Within r2SCAN, a Te substitutional on Sb in ordered Ga0.5Al0.5Sb (C222, no. 21) (16.7% Te doping) is found to have a density of states within about 0.4 eV of the Fermi level of 0.339 states/eV per atom.
A sheet of PtSSe (P-3m1) (2 layers) was studied in r2SCAN+rVV10, where its electron affinity equals 5.11 eV.
A neutral Ta vacancy in TaPd9Ga2 (P4/mmm) (48-atom cell, from the pure elements) was studied in PBEsol (remark: doubtful), where its formation energy equals 3.89 eV.
the ordered Ge0.5Si0.5O2 (010) surface (Cmmm, no. 65) (12.3 Å thin film) was studied in HSEsol, where its ionization energy equals 9.05 eV.